First-principles data

| crystal | method | remark | ΔE for moving the solute from its most stable bulk Cu site to the segregation site (negative = downhill) [eV] |
|---|---|---|---|
| Si diffusion along the Σ3 (112)[1-10] symmetric tilt grain boundary in fcc Cu | r2SCAN | this method missed its lab check | -0.16 |